DFT results

## Li2Sc6Sb3Se6 (P-31m)
PBEsol results
formation energy: -1.37 eV/atom